Simulation summary

CaCo4P2 (P42/mnm, #136) was studied in r2SCAN + spin-orbit coupling, where its orbital moments (spins along c, Co) equals 0.068 μB and its orbital moments (spins along a, Co) equals 0.048 μB.